Computed values

InGaZnO₄ (amorphous, low density, 4.75 g/cm³), O atom (bonded to 1 In and 2 Zn; 2.72 Å from the defect) at an O vacancy holding one H (charge +1; as H on metal; the missing O was bonded to 2 Ga and 1 Zn; nearest metals Zn at 2.0 Å, Ga at 2.5 Å, Ga at 3.3 Å, In at 3.6 Å and In at 3.7 Å) by HSE06 on r²SCAN geometries (remark: such values missed their lab check; a learned potential made the glass; includes a lasting rearrangement of the glass) -> quadrupole coupling C_Q of ¹⁷O 5.69 MHz